First-principles data

Task: estimate the SevenNet-0 (machine-learned potential) result for the (11-20) face of InGa2AsSb2 (space group P3m1, #156) (8.6 Å slab).
Answer: surface energy 0.37 J/m2

Q: What does PBE+D3(BJ) give for chlorine substituting for oxygen (next to 2 Zn) in Sn3ZnO4 (space group Pmm2, #25) (1 in every 16 substituted)?
A: The lattice constant a is 3.835 Å, the lattice constant b is 7.710 Å, the lattice constant c is 4.956 Å, the mean distance from the doped site to its 2 nearest neighbours is 2.343 Å and the change in volume per atom is 5.161 %.